DFT results

HSE06 on r2SCAN+rVV10 geometries predicts that polar Pca2₁ HfO2 with cation-site Sc and anion-site F fractions of 6.25% and 3.12% respectively (zero stress, single Hf30Sc2O62F2 SQS, homogeneous polarization switching via the tetragonal phase) (remark: not checked against measurements) has a ferroelectric switching barrier of 83.1 meV per formula unit.
DFT-HSE06 gives Si on Zr's site in monoclinic ZrO2 (space group P21/c) (charge -1, spin 1/2, about C1 symmetry, nucleus: O with 3 Zr at 2.06 to 2.17 Å, 2.82 Å from the atom with the most spin) a ¹⁷O A-tensor eigenvalue of smallest magnitude of -23.2 MHz, a ¹⁷O A-tensor eigenvalue of intermediate magnitude of -23.4 MHz, a ¹⁷O A-tensor eigenvalue of largest magnitude of -30.4 MHz and an A_iso^core(¹⁷O) of 1.24 MHz.